{"formula": "Sr3GaN3", "sg": "P63/m, #176", "xc": "hybrid DFT (HSE06)", "heat of formation [eV/atom]": -0.61}
{"formula": "bismuth disulfide", "sg": "C2/m, #12", "xc": "r²SCAN+D4", "heat of formation [eV/atom]": -0.36}
{"formula": "LuMgCrS4", "sg": "Imma, #74", "xc": "DFT (r2SCAN)", "heat of formation [eV/atom]": -1.65}
{"formula": "Li2MnN2", "sg": "Ibam, #72", "xc": "r²SCANh", "heat of formation [eV/atom]": -0.54}